Simulation summary

At the MACE-MPA-0+D3(BJ) (machine-learned potential) level, Al1 Hf2 O7 Sc1 (C2, no. 5) shows a lowest q = 0 optical phonon frequency ν_opt (minus sign if imaginary) of 114.4 1/cm.

According to MACE-MPA-0 (machine-learned potential), N2 S2 Sc2 Zr1 (P-6m2, no. 187) has a lowest q = 0 optical phonon frequency ν_opt (minus sign if imaginary) of -106.8 1/cm.